DFT results

Zn3Cd2S2Te3 (space group Cm) | DFT-PBEsol | bulk elastic modulus 54 GPa